Relaxed structures from a DFT study of Zr at the coincidence interface of Ir(111) with Si-terminated 3C-SiC(111)

They can include metastable forms and reference structures, such as a clean host or a free molecule. Learned potentials proposed many of the starting structures, and made any amorphous part.

A slab (C36Ir71Si36Zr, net moment 8.7 μB), relaxed in r2SCAN with the first 30 atoms held:
144
Lattice="8.1561 4.7089 0 -8.1561 4.7089 0 0 0 34.1" pbc="T T F"
Si -2.704 1.57 14.015
Si -0.006 3.127 14.015
Si -2.704 4.686 14.015
Si 2.734 4.686 14.015
Si -5.423 6.279 14.015
Si 0.014 6.279 14.015
Si -2.725 7.836 14.015
Si 2.713 7.836 14.015
Si 0.015 9.395 14.015
C -1.805 3.128 14.529
C 3.633 3.128 14.529
C 0.914 7.837 14.529
C 0.914 1.558 14.646
C -4.523 4.697 14.616
C 0.914 4.697 14.616
C 6.351 4.697 14.616
C -1.805 6.267 14.646
C 3.633 6.267 14.646
Ir -0.451 0.755 16.574
Ir -4.536 3.142 16.574
Ir -1.805 3.128 16.617
Ir 0.901 3.142 16.574
Ir 3.633 3.128 16.617
Ir -5.864 5.487 16.574
Ir -3.17 5.464 16.574
Ir -0.426 5.486 16.574
Ir 2.267 5.464 16.574
Ir 5.011 5.486 16.574
Ir 0.914 7.837 16.617
Ir -1.818 7.851 16.574
Si 0.008 3.128 6.496
Si -2.712 4.698 6.496
Si 2.726 4.699 6.496
Si -5.43 6.267 6.496
Si 0.007 6.267 6.496
Si 5.444 6.267 6.496
Si -2.711 7.837 6.496
Si 2.727 7.837 6.496
Si 0.007 9.407 6.496
C 0.914 1.558 7.087
C -1.805 3.128 7.083
C 3.632 3.128 7.083
C -4.524 4.698 7.087
C 0.914 4.698 7.087
C 6.351 4.698 7.087
C -1.805 6.267 7.087
C 3.632 6.267 7.087
C 0.914 7.837 7.083
Si 0.914 1.558 8.994
Si -1.805 3.128 8.99
Si 3.632 3.128 8.99
Si -4.524 4.698 8.994
Si 0.914 4.698 8.994
Si 6.351 4.698 8.994
Si -1.805 6.267 8.994
Si 3.632 6.267 8.994
Si 0.914 7.837 8.99
C -0.9 1.561 9.598
C -3.615 3.128 9.598
C 1.823 3.128 9.598
C -6.337 4.695 9.598
C -0.9 4.695 9.598
C 4.537 4.695 9.598
C -3.619 6.27 9.598
C 1.818 6.27 9.598
C -0.896 7.837 9.598
Si -0.9 1.56 11.499
Si -3.615 3.128 11.5
Si 1.822 3.128 11.5
Si -6.337 4.696 11.5
Si -0.899 4.696 11.5
Si 4.538 4.696 11.5
Si -3.619 6.269 11.499
Si 1.819 6.269 11.5
Si -0.897 7.837 11.5
C 0.018 3.127 12.104
C -8.153 4.707 12.104
C -2.715 4.707 12.104
C 2.722 4.707 12.104
C -5.436 6.259 12.104
C 0.001 6.259 12.104
C 5.439 6.259 12.104
C -2.701 7.836 12.104
C 2.736 7.836 12.104
Ir -4.523 4.694 18.73
Ir 0.911 4.7 18.731
Ir 6.344 4.694 18.731
Ir -3.173 2.333 18.789
Ir -0.432 2.337 18.79
Ir 2.26 2.332 18.788
Ir -7.249 4.712 18.789
Ir -1.81 4.709 18.79
Ir 3.625 4.709 18.79
Ir -3.155 7.046 18.79
Ir -0.456 7.044 18.789
Ir 2.284 7.049 18.79
Ir -1.802 1.556 20.983
Ir 0.913 1.558 21.03
Ir -5.882 3.917 20.983
Ir -3.165 3.912 20.986
Ir -0.441 3.912 20.983
Ir 2.269 3.911 20.983
Ir 4.992 3.913 20.986
Ir -4.528 6.265 20.983
Ir -1.806 6.266 21.011
Ir 0.913 6.268 20.986
Ir 3.631 6.267 21.011
Ir -0.446 8.626 20.984
Ir -0.444 0.777 23.235
Ir -4.532 3.131 23.22
Ir -1.815 3.134 23.203
Ir 0.916 3.124 23.237
Ir 3.643 3.134 23.202
Ir -5.887 5.483 23.236
Ir -3.172 5.492 23.22
Ir -0.449 5.472 23.22
Ir 2.275 5.474 23.22
Ir 4.998 5.49 23.219
Ir -1.792 7.839 23.22
Ir 0.914 7.826 23.203
Ir -3.164 2.356 25.414
Ir -4.536 4.705 25.438
Ir -1.816 4.692 25.413
Ir 0.914 4.683 25.438
Ir 3.642 4.692 25.413
Ir 6.364 4.705 25.438
Ir -0.434 7.047 25.414
Ir 2.263 7.046 25.413
Ir -3.165 7.064 25.413
Ir -0.429 2.335 25.487
Ir 2.259 2.335 25.485
Ir -7.242 4.717 25.487
Ir -1.854 1.529 27.598
Ir -5.829 3.885 27.598
Ir -3.149 3.907 27.6
Ir 4.979 3.905 27.6
Ir -0.442 3.973 27.598
Ir 2.274 3.971 27.598
Ir -4.475 6.239 27.599
Ir -1.802 6.269 27.613
Ir 0.914 6.285 27.601
Ir 3.635 6.269 27.613
Ir -0.495 8.596 27.598
Zr 0.916 1.56 27.943

A slab (C36Ir71Si36Zr, net moment 8.7 μB), relaxed in r2SCAN with the first 30 atoms held:
144
Lattice="8.1561 4.7089 0 -8.1561 4.7089 0 0 0 34.1" pbc="T T F"
Si -2.704 1.57 14.015
Si -0.006 3.127 14.015
Si -2.704 4.686 14.015
Si 2.734 4.686 14.015
Si -5.423 6.279 14.015
Si 0.014 6.279 14.015
Si -2.725 7.836 14.015
Si 2.713 7.836 14.015
Si 0.015 9.395 14.015
C -1.805 3.128 14.529
C 3.633 3.128 14.529
C 0.914 7.837 14.529
C 0.914 1.558 14.646
C -4.523 4.697 14.616
C 0.914 4.697 14.616
C 6.351 4.697 14.616
C -1.805 6.267 14.646
C 3.633 6.267 14.646
Ir -0.451 0.755 16.574
Ir -4.536 3.142 16.574
Ir -1.805 3.128 16.617
Ir 0.901 3.142 16.574
Ir 3.633 3.128 16.617
Ir -5.864 5.487 16.574
Ir -3.17 5.464 16.574
Ir -0.426 5.486 16.574
Ir 2.267 5.464 16.574
Ir 5.011 5.486 16.574
Ir 0.914 7.837 16.617
Ir -1.818 7.851 16.574
Si 0.009 3.128 6.496
Si -2.711 4.698 6.496
Si 2.726 4.698 6.496
Si -5.43 6.267 6.496
Si 0.007 6.267 6.496
Si 5.445 6.267 6.496
Si -2.71 7.837 6.496
Si 2.727 7.837 6.496
Si 0.008 9.407 6.496
C 0.914 1.558 7.087
C -1.805 3.128 7.083
C 3.633 3.128 7.083
C -4.523 4.698 7.086
C 0.914 4.698 7.087
C 6.351 4.698 7.087
C -1.805 6.267 7.087
C 3.633 6.267 7.087
C 0.914 7.837 7.083
Si 0.914 1.558 8.994
Si -1.805 3.128 8.99
Si 3.633 3.128 8.99
Si -4.523 4.698 8.993
Si 0.914 4.698 8.994
Si 6.351 4.698 8.994
Si -1.805 6.267 8.994
Si 3.633 6.267 8.994
Si 0.914 7.837 8.99
C -0.9 1.561 9.598
C -3.614 3.128 9.598
C 1.823 3.128 9.598
C -6.337 4.695 9.598
C -0.899 4.695 9.598
C 4.538 4.695 9.598
C -3.619 6.27 9.598
C 1.819 6.269 9.598
C -0.896 7.837 9.598
Si -0.899 1.56 11.5
Si -3.615 3.128 11.499
Si 1.823 3.128 11.5
Si -6.336 4.696 11.5
Si -0.899 4.696 11.5
Si 4.538 4.696 11.5
Si -3.618 6.269 11.5
Si 1.819 6.269 11.5
Si -0.896 7.837 11.5
C 0.018 3.127 12.105
C -8.152 4.707 12.104
C -2.715 4.707 12.104
C 2.723 4.707 12.104
C -5.436 6.259 12.104
C 0.002 6.259 12.104
C 5.439 6.259 12.104
C -2.701 7.836 12.104
C 2.737 7.835 12.104
Ir -4.526 4.697 18.723
Ir 0.91 4.697 18.723
Ir 6.348 4.7 18.729
Ir -3.176 2.336 18.787
Ir -0.433 2.341 18.789
Ir 2.264 2.334 18.794
Ir -7.248 4.71 18.793
Ir -1.811 4.711 18.796
Ir 3.626 4.711 18.793
Ir -3.151 7.047 18.788
Ir -0.457 7.043 18.787
Ir 2.284 7.048 18.796
Ir -1.805 1.537 20.96
Ir 0.91 1.56 21.024
Ir -5.88 3.915 20.989
Ir -3.164 3.914 20.989
Ir -0.444 3.914 20.988
Ir 2.271 3.915 20.989
Ir 4.993 3.911 20.989
Ir -4.538 6.273 20.965
Ir -1.806 6.268 21.021
Ir 0.926 6.273 20.964
Ir 3.636 6.268 21.024
Ir -0.445 8.62 20.989
Ir -0.446 0.776 23.232
Ir -4.511 3.136 23.236
Ir -1.804 3.116 23.211
Ir 0.906 3.136 23.235
Ir 3.633 3.131 23.236
Ir -5.885 5.48 23.232
Ir -3.178 5.492 23.207
Ir -0.434 5.489 23.208
Ir 2.274 5.483 23.232
Ir 4.99 5.482 23.232
Ir -1.803 7.826 23.235
Ir 0.914 7.84 23.236
Ir 2.271 2.348 25.434
Ir -7.242 4.699 25.435
Ir -4.533 4.702 25.446
Ir 0.926 4.702 25.447
Ir 3.633 4.699 25.435
Ir 6.353 4.695 25.43
Ir 2.277 7.056 25.437
Ir -3.167 2.335 25.452
Ir -0.441 2.335 25.454
Zr -1.804 4.698 25.52
Ir -3.171 7.061 25.453
Ir -0.436 7.062 25.451
Ir 0.921 1.544 27.608
Ir -1.806 1.579 27.616
Ir -5.895 3.918 27.608
Ir 2.29 3.919 27.609
Ir 4.983 3.927 27.607
Ir -4.507 6.257 27.616
Ir 0.896 6.258 27.618
Ir 3.629 6.255 27.61
Ir -0.434 8.636 27.608
Ir -3.181 3.904 27.688
Ir -0.427 3.904 27.685
Ir -1.804 6.29 27.686

A slab (C36Ir72Si36Zr, net moment 5.1 μB), relaxed in r2SCAN with the first 30 atoms held:
145
Lattice="8.1561 4.7089 0 -8.1561 4.7089 0 0 0 34.1" pbc="T T F"
Si -2.704 1.57 14.015
Si -0.006 3.127 14.015
Si -2.704 4.686 14.015
Si 2.734 4.686 14.015
Si -5.423 6.279 14.015
Si 0.014 6.279 14.015
Si -2.725 7.836 14.015
Si 2.713 7.836 14.015
Si 0.015 9.395 14.015
C -1.805 3.128 14.529
C 3.633 3.128 14.529
C 0.914 7.837 14.529
C 0.914 1.558 14.646
C -4.523 4.697 14.616
C 0.914 4.697 14.616
C 6.351 4.697 14.616
C -1.805 6.267 14.646
C 3.633 6.267 14.646
Ir -0.451 0.755 16.574
Ir -4.536 3.142 16.574
Ir -1.805 3.128 16.617
Ir 0.901 3.142 16.574
Ir 3.633 3.128 16.617
Ir -5.864 5.487 16.574
Ir -3.17 5.464 16.574
Ir -0.426 5.486 16.574
Ir 2.267 5.464 16.574
Ir 5.011 5.486 16.574
Ir 0.914 7.837 16.617
Ir -1.818 7.851 16.574
Zr -1.79 3.131 4.648
Si 0.034 3.128 6.449
Si -0.004 0.015 6.49
Si -5.415 3.128 6.501
Si -2.726 4.727 6.47
Si 2.72 4.7 6.511
Si -0.006 6.24 6.489
Si 5.43 6.239 6.472
Si -5.435 6.265 6.511
Si -2.707 7.837 6.505
C 0.908 7.836 7.043
C 0.92 1.562 7.102
C -1.817 3.127 7.099
C 3.633 3.128 7.083
C -4.53 4.704 7.097
C 0.92 4.694 7.102
C 6.349 4.69 7.098
C -1.808 6.274 7.099
C 3.625 6.261 7.097
Si 0.915 1.559 8.999
Si -1.804 3.128 8.968
Si 3.632 3.128 8.994
Si -4.524 4.697 8.998
Si 0.915 4.697 8.999
Si 6.352 4.698 8.998
Si -1.805 6.267 8.999
Si 3.632 6.268 8.998
Si 0.912 7.837 8.977
C -0.9 1.563 9.598
C -3.612 3.128 9.598
C 1.824 3.128 9.605
C -6.339 4.692 9.598
C -0.9 4.693 9.599
C 4.537 4.695 9.602
C -3.619 6.269 9.602
C 1.817 6.272 9.598
C -0.894 7.837 9.598
Si -0.9 1.561 11.498
Si -3.614 3.128 11.498
Si 1.822 3.128 11.502
Si -6.338 4.693 11.499
Si -0.899 4.695 11.498
Si 4.538 4.697 11.501
Si -3.619 6.268 11.501
Si 1.817 6.272 11.499
Si -0.894 7.837 11.499
C 0.018 3.127 12.107
C -8.153 4.708 12.106
C -2.715 4.707 12.106
C 2.722 4.709 12.106
C -5.436 6.258 12.106
C 0.001 6.259 12.106
C 5.439 6.259 12.106
C -2.7 7.836 12.105
C 2.737 7.836 12.106
Ir -4.527 4.696 18.726
Ir 0.911 4.696 18.726
Ir 6.348 4.696 18.726
Ir -3.174 2.333 18.791
Ir -0.434 2.338 18.792
Ir 2.263 2.333 18.791
Ir -7.249 4.71 18.791
Ir -1.811 4.71 18.791
Ir 3.626 4.71 18.791
Ir -3.153 7.047 18.792
Ir -0.456 7.042 18.791
Ir 2.284 7.047 18.792
Ir -1.805 1.558 20.985
Ir 0.914 1.558 21.019
Ir -5.881 3.914 20.983
Ir -3.165 3.914 20.985
Ir -0.443 3.914 20.984
Ir 2.273 3.914 20.985
Ir 4.994 3.914 20.984
Ir -4.524 6.266 20.985
Ir -1.805 6.267 21.019
Ir 0.914 6.266 20.984
Ir 3.632 6.267 21.019
Ir -0.446 8.623 20.985
Ir -0.448 0.775 23.223
Ir -4.521 3.128 23.223
Ir -1.805 3.128 23.226
Ir 0.916 3.128 23.223
Ir 3.633 3.128 23.226
Ir -5.883 5.481 23.223
Ir -3.166 5.483 23.223
Ir -0.446 5.481 23.223
Ir 2.271 5.483 23.223
Ir 4.992 5.481 23.223
Ir -1.803 7.837 23.223
Ir 0.914 7.837 23.227
Ir -3.163 2.343 25.433
Ir -0.445 2.344 25.433
Ir 2.274 2.343 25.433
Ir -7.242 4.698 25.433
Ir -4.523 4.698 25.427
Ir -1.805 4.698 25.433
Ir 0.914 4.698 25.428
Ir 3.632 4.698 25.433
Ir 6.351 4.698 25.428
Ir -3.164 7.053 25.433
Ir -0.445 7.053 25.433
Ir 2.273 7.053 25.433
Ir -1.805 1.558 27.603
Ir 0.915 1.559 27.603
Ir -5.881 3.913 27.602
Ir -3.164 3.914 27.602
Ir -0.444 3.913 27.602
Ir 2.274 3.914 27.602
Ir 4.994 3.913 27.602
Ir -4.524 6.267 27.602
Ir -1.804 6.268 27.603
Ir 0.913 6.267 27.603
Ir 3.633 6.268 27.603
Ir -0.445 8.623 27.603
